Simulation summary

PBEsol run on CaF6LaNa [#143], -1% equibiaxial strain in (0001) finished: average volume per atom = 13 Å^3/atom
HSE06 run on AgCuFr2Te4Ti [#21] finished: average volume per atom = 36 Å^3/atom